With DFT (r2SCAN), we obtain for MgZnPI (P3m1) (at 2 GPa) a hole effective mass m_h* harmonically averaged over directions of 0.598 mₑ.